First-principles data

substrate-free HfO2 film with a thickness of 6 cation layers, cut parallel to the (010) plane of the polar Pca21 crystal, polar axis: c, adsorbed HCl: 2 per face, cell area: 26 Å² by one-shot HSE06 on r2SCAN+rVV10 orbitals and geometries (remark: this method missed its lab check; sensitive to the arrangement of H; the k-mesh can miss a band edge) → E_vac − E_VBM(bulk) averaged over both surfaces 9.52 eV
free-standing (001) slab of tetragonal (P42/nmc) ZrO2 with 2 cation layers, 2 oxygen per 26 Å² of each face exchanged for 2 fluorine apiece, indices for lattice parameters 3.6, 3.6 and 5.2 Å by r2SCAN+rVV10 (remark: not checked against measurements; the film left that phase as it relaxed, and what it became depends on the search; the k-mesh can miss a band edge) → two-surface average ionization energy (IE) 8.12 eV, electron affinity χ (two-surface average) 3.39 eV, computed Eg (counting any surface states) 4.73 eV
isolated slab with 5 metal-atom layers built from bulk non-polar Pbcn Hf0.5Zr0.5O2 in the (100) orientation, indexed with a = 4.9 Å, b = 5.7 Å, c = 5.2 Å, alternating Hf/Zr layers, no adsorbates by HSE06 on r2SCAN+rVV10 geometries (remark: not checked against measurements; the k-mesh can miss a band edge) → two-surface average ionization energy (IE) 8.32 eV, electron affinity χ (two-surface average) 2.77 eV, computed Eg (counting any surface states) 5.55 eV